ZnDyAsO (R-3m, rhombohedral)
functional: HSE06
formation energy: -1.95 eV/atom

CdAcAsSe (Pmmn, orthorhombic)
functional: r²SCAN+rVV10
formation energy: -1.36 eV/atom

V26Nb26TiLuC54 (P-3m1, trigonal)
functional: PBEsol
formation energy: -0.53 eV/atom

CdMgS2 (R-3m, rhombohedral)
functional: r2SCAN
formation energy: -1.19 eV/atom

GaAg2BO4 (I-4, tetragonal)
functional: r²SCANh
formation energy: -1.50 eV/atom

PtZn3 (Pmmn)
functional: r2SCAN
formation energy: -0.42 eV/atom

KBaBiB2O6 (R-3m, rhombohedral)
functional: r²SCAN+rVV10
formation energy: -2.43 eV/atom

Y3Ge4SiBr (Pmmn)
functional: r²SCAN+rVV10
formation energy: -0.89 eV/atom

Y3Ge2Sb (Pmmn, orthorhombic)
functional: r2SCAN
formation energy: -1.06 eV/atom

Pd8Ba8O23 (P-1, triclinic)
functional: r2SCAN
formation energy: -1.65 eV/atom

In5Mg4 (Cmmm, orthorhombic)
functional: r²SCAN+rVV10
formation energy: -0.13 eV/atom

PbZrO4 (Cmmm)
functional: r2SCAN
formation energy: -2.31 eV/atom